DFT results

We ran r2SCAN+SOC on rhombohedral PtIr3Ba2 (space group R-3m) and found that its density of states within about 0.4 eV of the Fermi level is 0.750 states/eV per atom.

When NiCuSn4 (space group P4/mmm) is calculated with LDA, the density of states within about 0.4 eV of the Fermi level is 0.406 states/eV per atom.

When tetragonal U2AsPS2 (space group P4/nmm) (2 + 2 superlattice) is calculated with PBEsol, the density of states within about 0.4 eV of the Fermi level is 1.585 states/eV per atom, the spin polarisation near the Fermi level is 64.55 % and the largest spin moment on one atom is 1.798 μB.

When monoclinic Ag3Cu3Ti2 (space group P2_1/m) (2 + 2 superlattice) is calculated with LDA, the density of states within about 0.4 eV of the Fermi level is 0.693 states/eV per atom.